Task: estimate the DFT-PBEsol result for a (0001)-oriented Hf₃ZrIn₃ surface (P6₃/m, no. 176) (12.5 Å film).
Answer: theoretical energy band gap 0.0 eV

Task: estimate the r2SCAN+SOC result for the (100) surface of Lu2Ni2In (P4/mbm) (7.2 Å film).
Answer: theoretical energy band gap 0.0 eV

Q: What does hybrid DFT (HSE06) give for a (010)-oriented ZrNiGe surface (Pnma, no. 62) (5.8 Å film)?
A: The theoretical energy band gap is 0.0 eV.

Q: What does hybrid DFT (HSE06) give for BaZnO₂ (Pnma, no. 62)?
A: The theoretical energy band gap is 3.9 eV.

Q: What does r2SCAN+SOC give for a (010)-oriented K₃F₂Br surface (Immm, no. 71) (13.1 Å film)?
A: The theoretical energy band gap is 4.5 eV.

Task: estimate the DFT-PBEsol result for ordered Fr₂KI₁.₅Cl₁.₅ (P-3m1, no. 164).
Answer: theoretical energy band gap 3.5 eV

Q: What does DFT-PBEsol give for a (110) surface slab of Pb₃SnSe₄ (about 12 Å thick ({100} on the underlying cubic axes))?
A: The theoretical energy band gap is 0.7 eV.

Task: estimate the HSE12s result for KHfO₃ (C2/c, no. 15).
Answer: theoretical energy band gap 5.8 eV

Task: estimate the HSE12s result for a (11-20)-oriented InB₃N₄ surface (P3m1, no. 156) (5.5 Å film) (remark: doubtful: the cells may differ in a second way, such as a distortion that only some of them made, so their differences needn't come from the stated change).
Answer: theoretical energy band gap 2.0 eV

Q: What does hybrid DFT (HSE06) give for CrMn₂Si (Fm-3m, no. 225)?
A: The theoretical energy band gap is 0.0 eV.

Task: estimate the DFT-PBEsol result for a (110)-oriented Rb₂Te₅ surface (C2/m, no. 12) (6.7 Å film).
Answer: theoretical energy band gap 1.1 eV

Task: estimate the DFT (r2SCAN) result for the (010) surface of Cd5S2Se2Te (Cm) (6.4 Å film).
Answer: theoretical energy band gap 2.0 eV

As measured, bulk U3Si (I4/mcm) has a band gap of 0 eV (metallic, no gap).
Q: What does DFT (LDA) give for a (101)-oriented U₃Si surface (I4/mcm, no. 140) (4.8 Å film)?
A: The theoretical energy band gap is 0.0 eV.

Task: estimate the r2SCAN+D3(BJ) result for In₂Ga₄Te₃S₃ (Cm, no. 8).
Answer: theoretical energy band gap 1.6 eV

Q: What does hybrid DFT (HSE06) give for the (100) surface of MnFe2Ni3 (P4/nmm) (10.4 Å film)?
A: The theoretical energy band gap is 0.0 eV.

Q: What does HSE06+D3 give for an ultrathin sheet of ZrSnS₂Se₂ (C2/m, no. 12) (2 layers)?
A: The theoretical energy band gap is 0.7 eV.

Task: estimate the HISS+SOC result for a (100)-oriented stannite Ag₂CdGeSe₄ surface (I-42m, no. 121) (14.7 Å film).
Answer: theoretical energy band gap 1.6 eV

Q: What does TASK give for the (001) surface of V2Pd5 (C2/c) (3.5 Å film)?
A: The theoretical energy band gap is 0.0 eV.

Q: What does HSE12 give for an ultrathin sheet of MoVS₄ (Cm, no. 8) (1 layer)?
A: The theoretical energy band gap is 0.0 eV.

Q: What does hybrid DFT (HSE06) give for CdIn₂GeN₄ (I-42m, no. 121)?
A: The theoretical energy band gap is 1.2 eV.

Experimentally, bulk MgBi2O6 (P42/mnm) has an optical gap of 1.61 eV (diffuse reflectance).
Task: estimate the GW (G0W0 from r2SCAN) result for a (001)-oriented trirutile MgBi₂O₆ surface (4.9 Å film).
Answer: theoretical energy band gap 3.4 eV

As measured, bulk AlP (zincblende, F-43m) has a band gap of 2.45 eV (298 K, indirect).
Q: What does HISS give for the (001) surface of AlP (P42/mnm) (11.7 Å film)?
A: The theoretical energy band gap is 2.9 eV.

Q: What does HISS give for a (10-10)-oriented hexagonal Laves phase Be₂Re surface (11.3 Å film)?
A: The theoretical energy band gap is 0.0 eV.

Q: What does DFT (r2SCAN) give for a (100)-oriented Nb₃WMo₆ surface (P2₁/m, no. 11) (15.0 Å film)?
A: The theoretical energy band gap is 0.0 eV.